AlN (space group P63mc) doped with 1.3×10²¹ cm⁻³ Sn (2.78% of the Al sublattice), periodic neutral impurities, r2SCAN lattice of the undoped host, spin-orbit coupling neglected | TASK on r²SCAN geometries (remark: not checked against measurements) | theoretical average minority-spin in-gap impurity band energy relative to the VBM 4.98 eV | theoretical lowest energy of the in-gap impurity band in the minority-spin channel with respect to the valence band edge 4.76 eV | theoretical E_top − E_VBM of the minority-spin in-gap impurity band 5.07 eV | electron filling of the in-gap impurity band (minority spin) 0.0 % | Sn contribution to the minority-spin impurity band in the band gap 31 % | proportion of the impurity-induced minority-spin gap states on the tin atom's nearest neighbours 53 %
orthorhombic Pmc2₁ MgZnO2 with Nb at 2.6×10²¹ cm⁻³ on 12.5% of Zn sites, ordered-alloy crystal, periodically repeated neutral dopant, fixed undoped r2SCAN cell, mirror-only (m) site, no spin–orbit coupling | TASK on r²SCAN geometries (remark: not checked against measurements; the host is distorted throughout the cell; another form is close in energy, and other methods may prefer it) | theoretical average minority-spin in-gap impurity band energy relative to the VBM 2.98 eV | theoretical lowest energy of the in-gap impurity band in the minority-spin channel with respect to the valence band edge 2.55 eV | theoretical E_top − E_VBM of the minority-spin in-gap impurity band 3.14 eV | electron filling of the in-gap impurity band (minority spin) 100 % | Nb contribution to the minority-spin impurity band in the band gap 3 % | proportion of the impurity-induced minority-spin gap states on the niobium atom's nearest neighbours 2 %
β-Ga2O3 (space group C2/m) doped with 6.3×10²⁰ cm⁻³ Pb substituting for 1.67% of the Ga, neutral impurity under periodic boundary conditions, site surrounded by 6 O, site-symmetry group m (Cs), cell held at the undoped r2SCAN lattice, without spin-orbit coupling | r2SCAN meta-GGA (remark: not checked against measurements; another form is close in energy, and other methods may prefer it) | theoretical average minority-spin in-gap impurity band energy relative to the VBM 2.73 eV | theoretical lowest energy of the in-gap impurity band in the minority-spin channel with respect to the valence band edge 2.50 eV | theoretical E_top − E_VBM of the minority-spin in-gap impurity band 2.79 eV | electron filling of the in-gap impurity band (minority spin) 0.0 % | Pb contribution to the minority-spin impurity band in the band gap 35 % | proportion of the impurity-induced minority-spin gap states on the lead atom's nearest neighbours 46 %
2H-MoTe2 (P63/mmc) with Zr on 4.17% of the Mo sites (5.4×10²⁰ cm⁻³), bulk layered crystal, periodic array of neutral dopants, at the undoped r2SCAN+rVV10 lattice, site symmetry mm2, no spin-orbit coupling | r²SCAN on r²SCAN+rVV10 geometries (remark: not checked against measurements; another form is close in energy, and other methods may prefer it; its carriers are neither clearly free nor bound; the valence band edge is ill-defined) | theoretical average minority-spin in-gap impurity band energy relative to the VBM 0.18 eV | theoretical lowest energy of the in-gap impurity band in the minority-spin channel with respect to the valence band edge 0.13 eV | theoretical E_top − E_VBM of the minority-spin in-gap impurity band 0.26 eV | electron filling of the in-gap impurity band (minority spin) 2 % | Zr contribution to the minority-spin impurity band in the band gap 8 % | proportion of the impurity-induced minority-spin gap states on the zirconium atom's nearest neighbours 8 %
heavily Al-doped diamond (Fd-3m, doping concentration 2.8 × 10²¹ cm⁻³, 1.56% of C lattice sites), periodic neutral impurities, r2SCAN lattice of the undoped host, spin-orbit coupling neglected | r2SCAN meta-GGA (remark: not checked against measurements; its carriers are neither clearly free nor bound; the valence band edge is ill-defined) | theoretical average minority-spin in-gap impurity band energy relative to the VBM 0.21 eV | theoretical lowest energy of the in-gap impurity band in the minority-spin channel with respect to the valence band edge -0.04 eV | theoretical E_top − E_VBM of the minority-spin in-gap impurity band 0.60 eV | electron filling of the in-gap impurity band (minority spin) 71 % | Al contribution to the minority-spin impurity band in the band gap 13 % | proportion of the impurity-induced minority-spin gap states on the aluminum atom's nearest neighbours 33 %
InGaZnO4 (R3m) with Pb on 25% of the Ga sites (3.1×10²¹ cm⁻³), crystal with Ga and Zn in separate layers, periodic array of neutral dopants, at the undoped r2SCAN lattice, no spin-orbit coupling | TASK on r²SCAN geometries (remark: not checked against measurements; its carriers are neither clearly free nor bound) | theoretical average minority-spin in-gap impurity band energy relative to the VBM 2.53 eV | theoretical lowest energy of the in-gap impurity band in the minority-spin channel with respect to the valence band edge 1.50 eV | theoretical E_top − E_VBM of the minority-spin in-gap impurity band 2.85 eV | electron filling of the in-gap impurity band (minority spin) 13 % | Pb contribution to the minority-spin impurity band in the band gap 36 % | proportion of the impurity-induced minority-spin gap states on the lead atom's nearest neighbours 49 %